DFT results

| Formula | Space group | Method | Result |
|---|---|---|---|
| CrRhCl6 | C2, no. 5 | r²SCAN+U+rVV10 | magnetic polarization J 0.20 T |
| Rb4PaPu3S8 | R-3m, no. 166 | r²SCAN+rVV10 | magnetic polarization J 0.44 T; spin polarization P at the Fermi energy 100 % |
| Bi3V16O32 | P1, no. 1 | r²SCAN+U | magnetic polarization J 0.46 T |
| TaCo4Ir | F-43m | r²SCAN | magnetic polarization J 1.18 T; spin polarization P at the Fermi energy -53 % |